DFT results

Q: What does DFT-r2SCAN give for interstitial B at the (111) twin boundary in MnP-type NiSi (2.63 solute atoms per nm²)?
A: The shortest B-Ni distance is 2.02 Å, the shortest B-Si distance is 2.11 Å, the Bader charge of the B solute is -0.74 e and the expansion normal to the boundary, relative to the clean one is 0.12 Å.

Q: What does DFT-r2SCAN give for interstitial B diffusion in Ni2Si (space group Pnma) (at the highest saddle for diffusion along [010], B next to 4 Ni and 2 Si)?
A: The shortest B-Ni distance is 1.89 Å, the shortest B-Si distance is 1.97 Å, the distance of B from the nearest ideal Si site is 1.61 Å and the length of B's hop is 1.85 Å.